Simulation summary

Calculations on V substituting for Mo in MgMoN2 (P63/mmc) (1 in 8) with HSE06 (remark: doubtful) yield a calculated widest gap near the Fermi level of 0.805 eV.

Calculations on TiTe (Pnma) with HISS+SOC yield a density of states within about 0.2 eV of the Fermi level of 0.164 states/eV per atom.

Calculations on MoPtPdNi(110) (P4mm) (film thickness 3.8 Å) with PET-OMat-S (machine-learned potential) yield a surface energy of 2.1 J/m2.

With r2SCAN+SOC, we obtain for Ba₂InPbP(010) (P2₁/m) (film thickness 7.1 Å) (remark: doubtful: it includes the strain energy of another functional's geometry) a surface energy of 0.6 J/m2.

Calculations on V substituting for Nb in Nb2NiSi2 (Immm) (25% V) with r2SCAN yield a lattice constant a of 3.610 Å, a lattice constant b of 5.007 Å, a lattice constant c of 7.616 Å, a mean distance from the doped site to its 15 nearest neighbours of 2.879 Å and a change in volume per atom of -2.597 %.

Calculations on a neutral V_Te center (site 3 of 3) in a sheet of Bi₂Te₃ (supercell of 30 atoms) with BLYP yield an ionization energy of 4.5 eV.

Calculations on CeRuSn(001) (C2/m) (film thickness 4.8 Å) with r2SCAN (remark: doubtful: the average over energy may be far from the value at the Fermi level itself, and can even change the other way) yield a density of states within about 0.2 eV of the Fermi level of 0.903 states/eV per atom.

Calculations on ScZrP₂(112̄0) (R3̄m) (film thickness 5.5 Å) with r2SCAN yield a mean distance to the nearest neighbour of 2.575 Å, a distance between the film's outermost nuclei of 3.929 Å and a shortest distance between two atoms of 2.514 Å.

With PBEsol, we obtain for Pt₃Au₂Cu₄(100) (C2/m) (film thickness 8.0 Å) a surface energy of 1.9 J/m2.

With vdW-DF2, we obtain for a neutral Ti-on-Sn antisite in Ti4SnC2Se (P-6m2) (32-atom cell) a density of states within about 0.4 eV of the Fermi level of 0.574 states/eV per atom.

With r2SCAN, we obtain for ordered In₀.₈Ga₀.₂As₀.₄Sb₀.₆(100) (Imm2) (film thickness 4.4 Å) a surface energy of 0.4 J/m2.

With r2SCAN, we obtain for MoSi₂O₆ (C2/c) an energy of formation of -2.6 eV/atom.